Q: What does r2SCAN+rVV10 give for HgZn3Se4 (space group Pmn21)?
A: The C11 is 96.3 GPa, the C12 is 50.8 GPa, the C13 is 40.2 GPa, the C22 is 96.3 GPa, the C23 is 40.0 GPa and the C33 is 118 GPa.